## tetragonal BeMgP$_{4}$Sn$_{2}$ [I-4], Ga$_\text{Sn}$ defect
derived from HSE06, and from the study of a defect (r²SCAN, against HSE06's band edges, with one trapped carrier's self-interaction removed) results
distance of the dopant's acceptor level from the nearer band edge: 0.16 eV

## orthorhombic La$_{2}$O$_{4}$Sr [Pnma], Ca$_\text{La}$ defect
derived from HSE06, and from the study of a defect (r²SCAN, against HSE06's band edges, with one trapped carrier's self-interaction removed) results
distance of the dopant's acceptor level from the nearer band edge: 0.80 eV